First-principles data

r2SCAN+D3(BJ) run on V3B3C [Cmcm, #63], (001) face, film 4.4 angstroms in thickness finished: workfunction = 4.56 eV
DFT (r2SCAN) run on Bi2RhCa [P4/nmm, #129], (101) face, film 8.2 angstroms in thickness finished: workfunction = 4.04 eV
DFT (PBEsol) run on AuNb8 [I4/mmm, #139], (100) face, film 9.7 angstroms in thickness finished: workfunction = 3.91 eV
vdW-DF-cx run on CaZn2GaAl [Imm2], (100) surface, 12.2 Å film finished: workfunction = 3.61 eV